We ran r²SCAN+rVV10 on Zn(OH)F [#160] and found that its mass density is 4.22 g/cm3, its formation energy with respect to competing phases is 28 meV/atom and its E_coh is 3.76 eV per atom.
When C₅H₇S₂Cl [#62] is calculated with r²SCAN+D4, the mass density is 1.60 g/cm3 and the formation energy with respect to competing phases is 83 meV/atom.
When K₂SrWO₅ [#63] is calculated with r2SCAN, the mass density is 4.74 g/cm3, the formation energy with respect to competing phases is 37 meV/atom and the E_coh is 5.33 eV per atom.
When Cs₃TeI [#62] is calculated with PBE, the mass density is 3.43 g/cm3, the formation energy with respect to competing phases is 35 meV/atom and the E_coh is 2.39 eV per atom.